The band of the O-H stretch of hydrogen-bonded OH bonded to Si (2 modes per cell) at the reacting site after the step Hf-O-H* + SiH(NMe2)3 → Hf-O-SiH(NMe2)2* + HNMe2 (earlier: HfCl4 binds at O-H and loses Cl as HCl, then H2O replaces the grafted group's Cl with OH, releasing HCl (three times)) on α-cristobalite SiO2(101) with a single-silanol density of 4.9 nm⁻² (lateral cell size 1.6 nm²) was studied in GGA-PBEsol (remark: not checked against measurements; the product may have lower forms), where its out-of-plane IR intensity per cell equals 810 km/mol.